DFT results

We ran r²SCAN on GaIn5P3Sb3 (space group Pmm2) and found that its E_form is -0.3 eV/atom.
When NbVW2Si2C6 (space group Cm) is calculated with BEEF-vdW (remark: doubtful: it includes the strain energy of another functional's geometry), the E_form is 0.2 eV/atom.
When AlIn5Sb6 (space group P31m) is calculated with LDA (remark: doubtful: it includes the strain energy of another functional's geometry), the E_form is -0.1 eV/atom.
We ran HSE06 on IrPtNi3Al5 (space group P4mm) (remark: doubtful: it includes the strain energy of another functional's geometry) and found that its E_form is -0.9 eV/atom.